DFT results

gaseous HfF4(OH2) (name: aquatetrafluorohafnium) was studied in ωB97M-V without VV10//ωB97X-D3(BJ) (remark: not checked against measurements), where its mean static electronic polarizability ⟨α⟩ equals 6.40 Å^3.

Within ωB97M-V without VV10//ωB97X-D3(BJ), gaseous TaO2Br (name: bromodioxotantalum) (remark: not checked against measurements) is found to have a mean static electronic polarizability ⟨α⟩ of 9.35 Å^3.